DFT (r2SCAN) gives Y₂MgFeC (space group P4/mmm, No. 123) a net magnetic moment of 0.00 μB/atom.

DFT (r2SCAN) predicts that Y₈Ag₂Zn (space group C2/m, No. 12) has a net magnetic moment of 0.06 μB/atom.

r²SCAN+rVV10 predicts that Na₂AmSe₃ (space group C2/m, No. 12) has a net magnetic moment of 0.83 μB/atom.

r²SCAN+rVV10 predicts that FrAgUSe₃ (space group Cmcm, No. 63) has a net magnetic moment of 0.33 μB/atom.

DFT (r2SCAN) gives SrIrO4 (space group Pbcm) a net magnetic moment of 0.00 μB/atom.

DFT (r2SCAN) predicts that Ag₂PbInF₈ (space group P1̄, No. 2) has a net magnetic moment of 0.08 μB/atom.

DFT (r2SCAN) predicts that EuPt₂InSi (space group P4/nmm, No. 129) has a net magnetic moment of 0.00 μB/atom.

DFT (r2SCAN) gives Mg2Ni6BC (space group Fm-3m) a net magnetic moment of 0.12 μB/atom.

DFT (r2SCAN) predicts that NbFeNiRu (space group Pmmm) has a net magnetic moment of 0.66 μB/atom.

DFT (r2SCAN) gives Ta4Fe3 (space group I4/mmm) a net magnetic moment of 0.58 μB/atom.

DFT (r2SCAN) gives MnFeSn (space group Cmcm, No. 63) a net magnetic moment of 0.00 μB/atom.

DFT (r2SCAN) gives La₅Rh₃Al₂ (space group I2₁3, No. 199) a net magnetic moment of 0.13 μB/atom.